Task: estimate the PET-MAD-S 1.6 (machine-learned potential) result for monoclinic Pt4Pd in C2/m.
Answer: formation energy -0.03 eV per atom

Q: What does PBEsol give for cubic Sn3SiC4 in P-43m?
A: The formation energy is 0.56 eV per atom.

Q: What does LDA give for trigonal Cd3SSeTe in P3m1 (remark: doubtful: it includes the strain energy of another functional's geometry)?
A: The formation energy is -0.49 eV per atom.

Task: estimate the LAK result for orthorhombic La2Pd4AsP3 in Amm2 (remark: doubtful: it includes the strain energy of another functional's geometry).
Answer: formation energy -0.95 eV per atom

Task: estimate the PBEsol result for hexagonal Be9Mg2Ga in P-62m.
Answer: formation energy 0.35 eV per atom

Task: estimate the PBE result for Nb2VCN2 in I4/mmm.
Answer: formation energy -0.85 eV per atom

Task: estimate the PET-OMat-S+D3(BJ) (machine-learned potential) result for monoclinic Sb4Se3S3 in P2/m.
Answer: formation energy -0.31 eV per atom

Task: estimate the r2SCAN result for tetragonal Zr2Ag in I4/mmm.
Answer: formation energy -0.11 eV per atom

Task: estimate the LDA result for LaYGa2O6 in R32.
Answer: formation energy -2.98 eV per atom

Q: What does TPSS give for ScVSi2 in Pmn21 (remark: doubtful: it includes the strain energy of another functional's geometry)?
A: The formation energy is -0.64 eV per atom.

Task: estimate the PBEsol result for vacancy-ordered double perovskite Cs2TeBr6 in Fm-3m.
Answer: formation energy -1.26 eV per atom

Task: estimate the PBEsol result for cubic K6MnCl8 in Fm-3m.
Answer: formation energy -1.82 eV per atom

Q: What does PET-MAD-S 1.6 (machine-learned potential) give for hexagonal LiCdSn in P6_3/mmc?
A: The formation energy is -0.18 eV per atom.

Q: What does vdW-DF give for rock-salt zirconium nitride (remark: doubtful: it includes the strain energy of another functional's geometry)?
A: The formation energy is -1.95 eV per atom.
In the lab, it shows a formation enthalpy of -1.894 eV/atom (298 K).

Task: estimate the optB88-vdW result for a sheet of HfNCl in Pmmn (1 layer).
Answer: formation energy -2.15 eV per atom

Q: What does LDA give for hexagonal boron nitride in P-6m2?
A: The formation energy is -1.51 eV per atom.
As measured, BN (phase not stated) has a formation enthalpy of -1.317 eV/atom (298 K).

Q: What does PBEsol give for orthorhombic Sc2GaN3 in Cmc2_1?
A: The formation energy is -1.37 eV per atom.

Task: estimate the r2SCAN result for CsRbH4P2O8 in Pm (remark: doubtful: it includes the strain energy of another functional's geometry).
Answer: formation energy -1.98 eV per atom

Q: What does PBEsol give for Ag2InSn in P4/mmm?
A: The formation energy is 0.03 eV per atom.

Task: estimate the PBE+D3(BJ) result for a sheet of beta-InSe in P63/mmc (1 layer).
Answer: formation energy -0.41 eV per atom

Q: What does PBEsol give for a 2D sheet of 1T-titanium diselenide in P-3m1 (1L) (remark: doubtful: it includes the strain energy of another functional's geometry)?
A: The formation energy is -1.09 eV per atom.

Task: estimate the r2SCAN result for rhombohedral InAlSe3 in R3c (remark: doubtful: it includes the strain energy of another functional's geometry).
Answer: formation energy -0.76 eV per atom

Q: What does PBEsol give for a sheet of HfZrSn2Se8?
A: The formation energy is -0.77 eV per atom.

Task: estimate the vdW-DF-C09 result for cubic YHfNi4 in F-43m.
Answer: formation energy -0.43 eV per atom

Task: estimate the PET-OMAD-S (machine-learned potential) result for orthorhombic copper germanium selenide.
Answer: formation energy -0.23 eV per atom
When Cu2GeSe3 (Imm2) is measured, the formation enthalpy is -173.9 kJ/mol (298 K, EMF).

Q: What does LAK give for monoclinic Au2Ag3Pd3In2 in Pm (remark: doubtful: it includes the strain energy of another functional's geometry)?
A: The formation energy is -0.02 eV per atom.

Task: estimate the PBEsol result for trigonal Cd3HgS3Se in P3m1.
Answer: formation energy -0.49 eV per atom

Q: What does PBE+D3(BJ) give for a sheet of Ti2Sn2S7Se in Cm (1 layer)?
A: The formation energy is -0.77 eV per atom.

Q: What does PBEsol give for RuGe in Pm-3m?
A: The formation energy is -0.30 eV per atom.

Task: estimate the PBEsol result for orthorhombic SnGe2SiO8 in Imm2.
Answer: formation energy -1.97 eV per atom

Task: estimate the rev-vdW-DF2 result for a 2D sheet of orthorhombic Sn2AsBr in Pmn2_1 (1L).
Answer: formation energy -0.37 eV per atom

Q: What does WC give for monoclinic In3GaSc2N6 in Cm (remark: doubtful: it includes the strain energy of another functional's geometry)?
A: The formation energy is -0.63 eV per atom.